DFT results

| crystal | system | theory | remark | result |
|---|---|---|---|---|
| an isolated pair of neutral He and Na atoms | lowest electronic state found, relative to the separate atoms | scalar-relativistic PBE0 | not checked against measurements | interaction energy ΔE_int at 0.6 Å 55.72 eV; interaction energy ΔE_int at 0.7 Å 37.42 eV; interaction energy ΔE_int at 0.8 Å 24.54 eV; interaction energy ΔE_int at 0.9 Å 15.91 eV; interaction energy ΔE_int at 1 Å 10.28 eV; interaction energy ΔE_int at 1.1 Å 6.659 eV |
| InGaZnO4 (amorphous, low density, 5.24 g/cm³) | H atom (neighbours Zn at 1.74 Å (which has 3 O), Zn at 1.76 Å (4 O); nearest O at 2.39 and 2.49 Å) with the most spin in its sphere at interstitial H (charge 0; as H on metal; nearest metals Zn at 1.7 Å, Zn at 1.8 Å, In at 3.0 Å, Zn at 3.1 Å and Ga at 3.5 Å) | r²SCAN | a learned potential made the glass; the structure isn't a minimum in HSE06; this form is never the stable one in HSE06 | spin-up minus spin-down s-electron count in the atomic PAW sphere 0.188 electrons |
| Si(OEt)4 adsorbed on hydroxylated α-Al2O3(0001), with 15.3 bridging OH per nm² | coverage 0.73 per nm², intact | ωB97M-V//r2SCAN+rVV10 | not checked against measurements | adsorption energy E_ads (negative = exothermic) -1.19 eV |
| AlH2Br adspecies on the Al termination of Al3Ti(110) | - | detailed balance with unit sticking on rev-vdW-DF2 | this method missed its lab check on binding energies | log₁₀ of the desorption rate coefficient in s⁻¹ at 200 °C -2.9; log₁₀ of the desorption rate coefficient in s⁻¹ at 300 °C 0.6; log₁₀ of the desorption rate coefficient in s⁻¹ at 400 °C 3.0 |
| gas-phase dissociative electron attachment e⁻ + RuMeF → RuF⁻ + CH3 | - | ωB97M-V//ωB97X-D3(BJ) | not checked against measurements | Eth (thermochemical, 0 K) 1.21 eV |
| elementary step *CH3CCHC → *CH2CCHC + *H on the Ni/Si-terminated (010) facet of NiSi in the cell setting with b < a < c | - | harmonic transition-state theory on optB88-vdW//rev-vdW-DF2 | the same calculation in rev-vdW-DF2 missed its lab check on barriers | log10 of the rate constant of the forward reaction in s⁻¹ at 200 °C 2.8; log10 of the rate constant of the forward reaction in s⁻¹ at 300 °C 4.5; log10 of the rate constant of the forward reaction in s⁻¹ at 400 °C 5.8; log10 of the reverse rate constant in s⁻¹ at 300 °C, per site at unit coverages 6.2 |
| W(110) (clean) vs. a-SiO2 (4.1 OH nm⁻²) | initial uptake of tricarbonyl(trimethylenemethane)ruthenium after the inhibitor acetylacetone (enol) (100 Pa; a layer with a one-molecule gap in each cell wherever it stays), precursor at 10 Pa | transition-state theory on rev-vdW-DF2//r2SCAN+rVV10 (no better than guessing on published processes) | this method missed its lab check on sticking probabilities; first steps on ideal surfaces, not a film's selectivity; one patch of a glass that a learned potential made; the reference surface relaxed to a lower form; the slab has a lower form; this approach missed its lab check on selectivity; uptake on W(110) may be too high | decadic logarithm of the uptake rate ratio r(W(110))/r(SiO2) at 150 °C 8.7 |
| a Ga vacancy with added H near the interface of amorphous SiO2 on amorphous InGaZnO4 | 2.6 Å into the amorphous InGaZnO4 from interface 1 | HISS | one site in one model; shallow levels aren't counted; includes a wider rearrangement of the stack | stable charge state at the VBM of amorphous InGaZnO4 3 e; charge state of lowest formation energy at the conduction band minimum of amorphous InGaZnO4 -2 e |
| hexagonal moly disilicide | F at the Si position (FSi), in the growth that favours it most, with chemical potentials relative to the elements of -4.11 eV for F and -0.49 eV for Si | r2SCAN with HSE06 band edges + a hydrogenic model with r2SCAN's band mass | an unsure finite-size correction; not checked against measurements | E_f(q = -1, EF = E_VBM) 4.02 eV; E_f(q = -2, EF = E_VBM) 4.03 eV |
| SiO* dissociation to O* and Si* on the Al-terminated θ-CuAl2(001) surface | - | r2SCAN+rVV10//rev-vdW-DF2 | the same calculation in rev-vdW-DF2 missed its lab check | transition-state energy relative to the adsorbed reactant 0.54 eV; transition-state energy referenced to the vapor-phase reactant -2.43 eV |
| cubic indium sesquioxide | C at the O position (CO), charge +4, C relaxed off the site, like an interstitial beside a vacancy | HSE | - | minimum carbon–oxygen separation within the combined coordination environment of C and its starting site 1.27 Å; C–O distance for the 2nd nearest O atom among the neighbors of C and of its initial site 1.29 Å; minimum carbon–indium separation within the combined coordination environment of C and its starting site 2.24 Å; C–In distance for the 2nd nearest In atom among the neighbors of C and of its initial site 2.63 Å; C–In distance for the 3rd nearest In atom among the neighbors of C and of its initial site 2.98 Å; distance r(C–In) to the 4th nearest In (counting atoms neighbouring C or its site before relaxation) 3.19 Å |
| La,Al-codoped polar orthorhombic (Pca2_1) Hf0.5Zr0.5O2 with La on 6.25% and Al on 6.25% of the cation sites and compensating vacancies on 3.12% of the O sites | stress-free, one quasi-random Hf14Zr14La2Al2O62 cell | LDA | not checked against measurements; the polar phase is strongly distorted | calculated bandgap energy (counting any defect levels) 3.5 eV |